Crystal	Space group	Functional	Result
Sr2MgO2Br2	I4/mmm, no. 139	r2SCAN+rVV10	magnetic moment 0.00 μ_B/atom
Ba3Pt7Au8(011)	Cmmm, no. 65	r²SCAN	specific surface energy 1.15 J m⁻²